Calculated properties

DFT (r2SCAN) predicts that a neutral vacant Mg site (Va_Mg) in silver magnesium gallium sulfide AgMg2GaS4 [Pmn2_1] has a change in net magnetic moment per vacancy of 2 μB.
DFT (r2SCAN) predicts that a neutral vacant U site (Va_U) in uranium platinum boride UPt3B [P4mm] has a change in net magnetic moment per vacancy of -1.65 μB.
DFT (r2SCAN) gives a neutral vacant Si site (Va_Si) in Zr3SiC2 [P6_3/mmc] a change in net magnetic moment per vacancy of 0.00 μB.
DFT (r2SCAN) gives a neutral N vacancy in HoTaN2 [Pnma] (remark: 4f moments left out) a change in net magnetic moment per vacancy of 0.00 μB.
DFT (r2SCAN) predicts that a neutral O vacancy in Sr2MgTeO6 [C2/m] has a change in net magnetic moment per vacancy of 0.00 μB.
DFT (r2SCAN) gives a neutral vacant O site (Va_O) in K(HF)(H2PO4) [P2_1/c] a change in net magnetic moment per vacancy of 0.00 μB.
DFT (r2SCAN) gives a neutral vacant Au site (Va_Au) in CaAuIn intermetallic [Pnma] a change in net magnetic moment per vacancy of 0.00 μB.
DFT (r2SCAN) gives a neutral vacant Bi site (Va_Bi) in bismuth gallium oxide Bi2Ga4O9 [Pbam] a change in net magnetic moment per vacancy of 1 μB.
DFT (r2SCAN) gives a neutral O vacancy in In2Ge2O7 [Fd-3m] a change in net magnetic moment per vacancy of 0.00 μB.
DFT (r2SCAN) gives a neutral O vacancy in monoclinic HfO2 [P21/c] a change in net magnetic moment per vacancy of 0.00 μB.
DFT (r2SCAN) predicts that a neutral Pd vacancy in NaPd3Si2 [Imm2] has a change in net magnetic moment per vacancy of 0.00 μB.
r2SCAN+rVV10 gives a neutral Mg vacancy in Mg3Sb2 [P-3m1] a change in net magnetic moment per vacancy of 0.00 μB.
DFT (r2SCAN) gives a neutral Mg vacancy in Mg2CdSe3 [Cc] a change in net magnetic moment per vacancy of 0.00 μB.
DFT (r2SCAN) predicts that a neutral vacant La site (Va_La) in lanthanum rhodium boride LaRh3B2 [P6/mmm] has a change in net magnetic moment per vacancy of 0.00 μB.
DFT (r2SCAN) predicts that a neutral Al vacancy in Ca2GaAlO5 [Ima2] has a change in net magnetic moment per vacancy of 1 μB.
r2SCAN+rVV10 predicts that a neutral vacant Mo site (Va_Mo) in ordered MoSe0.5S1.5 [P-6m2] has a change in net magnetic moment per vacancy of 2.87 μB.
r2SCAN+U gives a neutral Mn vacancy in AgMnVO4 [Pnma] a change in net magnetic moment per vacancy of 3 μB.
r2SCANh gives a neutral vacant N site (Va_N) in hafnium zirconium nitride HfZr5N5 [C2/m] a change in net magnetic moment per vacancy of 0.00 μB.
DFT (r2SCAN) predicts that a neutral O vacancy in HoGaO3 [Pnma] (remark: 4f moments left out) has a change in net magnetic moment per vacancy of 0.00 μB.
DFT (r2SCAN) gives a neutral vacant Cr site (Va_Cr) in spinel HgCr2O4 a change in net magnetic moment per vacancy of -6 μB.
DFT (r2SCAN) predicts that a neutral vacant Tb site (Va_Tb) in TbPtSn intermetallic [P-62m] (remark: 4f moments left out) has a change in net magnetic moment per vacancy of 0.00 μB.
DFT (r2SCAN) predicts that a neutral O vacancy in Sr4Cu2O7 [C2/m] has a change in net magnetic moment per vacancy of 0.88 μB.
DFT (r2SCAN) gives a neutral Mn vacancy in Mg2MnGa3 [Cmcm] a change in net magnetic moment per vacancy of 2.37 μB.
r2SCAN+rVV10 predicts that a neutral vacant Te site (Va_Te) in HgTeSe2 [C2/m] has a change in net magnetic moment per vacancy of 0.00 μB.